Calculated properties

1. SrPdP [I41md], -0.5% uniaxial strain along [100]: MACE-MPA-0 (machine-learned potential) energy relative to the unstrained cell 0.137 meV/atom, uniaxial stress, positive in tension -0.398 GPa
2. LiNi2P2 [I4/mmm], +3% biaxial strain in the (001) plane: r2SCAN computed band gap 0.00 eV